We ran r2SCAN+rVV10 on cubic PtGeTe (space group P2_13) and found that its E_f is -0.5 eV per atom.

When triclinic Mo4P7O24 (space group P-1) is calculated with r2SCAN+U, the E_f is -2.3 eV per atom.